{"formula": "nisbite (NiSb2)", "case": "neutral antimony vacancy, 24-atom cell", "xc": "DFT (PBEsol)", "density of states within about 0.4 eV of the Fermi energy [states/eV per atom]": 0.468}